GGA-PBEsol predicts that As_Ge (next to 2 Ge and 2 Sn) in SnGe₅ (Imm2) (under +1.6% of biaxial strain in the (100) plane ({110} on the underlying cubic axes), 10% As) has a lattice constant a of 4.108 Å, a lattice constant b of 12.55 Å, a lattice constant c of 5.927 Å, a mean distance from the doped site to its 4 nearest neighbours of 2.610 Å and a change in volume per atom of 0.615 %. GGA-PBE predicts that PtCuAl₄ (I422) has a lattice constant a of 6.126 Å, a lattice constant c of 5.014 Å, a density of 6.469 g/cm³, a mean distance to the nearest neighbour of 2.590 Å and a shortest distance between two atoms of 2.507 Å. GGA-PBE predicts that In_W in Nb₃W (Fm3̄m) (1 in 8) has a lattice constant a of 6.559 Å, a mean distance from the doped site to its 8 nearest neighbours of 2.902 Å and a change in volume per atom of 0.881 %. PBE+D3(BJ) gives HfSn₂S₅Se (P3m1) a lattice constant a of 3.673 Å and a lattice constant c of 17.56 Å. GGA-PBE predicts that B substituting for C (site 1 of 3) in Hf3Nb3C5 (Cm) (20% B) has a lattice constant a of 5.621 Å, a lattice constant b of 9.747 Å, a lattice constant c of 5.621 Å, a mean distance from the doped site to its 6 nearest neighbours of 2.306 Å and a change in volume per atom of 1.638 %. GGA-PBE gives WTiN₂ (P3̄m1) a lattice constant a of 2.855 Å, a lattice constant c of 5.635 Å, a density of 10.85 g/cm³, a mean distance to the nearest neighbour of 2.158 Å and a shortest distance between two atoms of 2.147 Å. GGA-PBEsol predicts that F substituting for O in ilmenite-type LiNbO3 (R-3) (1 in 24) has a lattice constant a of 5.205 Å, a lattice constant c of 14.21 Å, a mean distance from the doped site to its 4 nearest neighbours of 2.242 Å and a change in volume per atom of 0.452 %. PBE+D3(BJ) predicts that Cd2SbAuTe5 (P3m1) has a lattice constant a of 4.215 Å and a lattice constant c of 16.07 Å. GGA-PBE predicts that Ge substituting for Si (10-fold site) in CoNiSi4 (R-3m) (1 in 16) has a lattice constant a of 3.818 Å, a lattice constant c of 18.75 Å, a mean distance from the doped site to its 10 nearest neighbours of 2.572 Å and a change in volume per atom of 1.244 %. GGA-PBE gives B_Si in Si (Ia3̄) (1 in 32) a lattice constant a of 6.589 Å, a mean distance from the doped site to its 4 nearest neighbours of 2.067 Å and a change in volume per atom of -2.983 %. r²SCAN predicts that Na₃In₂CoO₆ (C2/m) has a lattice constant a of 5.427 Å, a lattice constant b of 9.398 Å, a lattice constant c of 5.655 Å, a density of 5.511 g/cm³, a mean distance to the nearest neighbour of 2.104 Å and a β of the conventional cell of 108.6 °. PBE+D3(BJ) predicts that Al₂NP (R3m) has a lattice constant a of 3.446 Å and a lattice constant c of 17.36 Å.